Calculated properties

- orthorhombic Cu2CdSiS2Se2 [Fmm2, no. 42], pressure: 2 GPa: DFT-PBEsol (remark: without LO-TO splitting) top zone-centre optical mode 472 cm⁻¹
- stannite Ag2CdSnSe4, biaxially strained by +4.5% in the (110) plane: B1WC (remark: doubtful: the run may have ended in a false, metastable or unconverged electronic or spin state) theoretical band gap 0.2 eV